Rh3Cu5 [I-4m2]
functional: rMS-RPBEl
density of states within about 0.2 eV of the Fermi level: 0.957 states/eV per atom

Hf5ZrSn2Ge [Amm2], +1.2% uniaxial strain along [010]
functional: GGA-PBEsol
density of states within about 0.2 eV of the Fermi level: 0.352 states/eV per atom
energy relative to the unstrained cell: 1.484 meV/atom
uniaxial stress, positive in tension: 1.979 GPa

Hf₃Pd [Pm-3n, No. 223]
functional: HSE03
density of states within about 0.2 eV of the Fermi level: 0.892 states/eV per atom

Si₄Ta₃Zr₃ [Amm2, No. 38]
functional: LAK
density of states within about 0.2 eV of the Fermi level: 0.282 states/eV per atom

CoCu₂Sc₃ [P4/mmm, No. 123], fixed Sc₃CoAu₂ cell
functional: vdW-DF-C09
density of states within about 0.2 eV of the Fermi level: 0.763 states/eV per atom
spin polarisation near the Fermi level: 8.16 %
largest spin moment on one atom: 0.589 μB

NbHfB2 [Amm2]
functional: OFR2
density of states within about 0.2 eV of the Fermi level: 0.344 states/eV per atom
mean Fermi velocity: 5.221 10⁵ m/s

Ba₂FeS₆Sr [I4/m, No. 87]
functional: r²SCAN
density of states within about 0.2 eV of the Fermi level: 0.505 states/eV per atom
spin polarisation near the Fermi level: -79.97 %
largest spin moment on one atom: 2.686 μB

Fe7Ni2 [P-31m]
functional: HSE06
density of states within about 0.2 eV of the Fermi level: 0.330 states/eV per atom
spin polarisation near the Fermi level: -31.40 %
largest spin moment on one atom: 3.227 μB

kagome FeGe, ε_[0001] = -3%, uniaxial
functional: r2SCAN-L
density of states within about 0.2 eV of the Fermi level: 0.799 states/eV per atom
spin polarisation near the Fermi level: -24.23 %
largest spin moment on one atom: 1.553 μB
measured: unstrained FeGe (hexagonal, P6/mmm): ordered moment 1.7 μB (for Fe, neutron diffraction)

Cu₂S₃Se₃V₂ [Pm, No. 6], ε_[001] = +1.5%, uniaxial
functional: optB88-vdW
density of states within about 0.2 eV of the Fermi level: 0.592 states/eV per atom

C₂FeSc [P4/nmm, No. 129]
functional: GGA-PBEsol
density of states within about 0.2 eV of the Fermi level: 0.469 states/eV per atom
spin polarisation near the Fermi level: -37.40 %
shear modulus (Hill average): 96.88 GPa
Young's modulus (Hill average): 252.1 GPa
elastic constant C11: 336.1 GPa
elastic constant C12: 158.6 GPa

WNiGa [Cmmm]
functional: GGA-PBEsol
remark: doubtful: the average over energy may be far from the value at the Fermi level itself, and can even change the other way
density of states within about 0.2 eV of the Fermi level: 0.612 states/eV per atom